DFT results

With r2SCAN+rVV10, we obtain for Si0.62Ca0.29Zr0.09Ox glass (remark: a learned potential made the glass; this method failed its lab check; its conductivities tend to be low) a thermal conductivity (Allen-Feldman, 300 K) of 0.782 W/(m·K) and a thermal diffusivity at 300 K of 0.410 mm²/s.